DFT results

| compound | theory | remark | inverse interface capacitance with relaxed ions [m²/F] | added equivalent oxide thickness with relaxed ions [Å] |
|---|---|---|---|---|
| Pbam PbZrO3(001), distorted by relaxation, on Fm-3m Pd(100) | r2SCAN+rVV10 | it rests on a soft mode; an idealized interface; this method failed its lab check | 0.3 | 0.1 |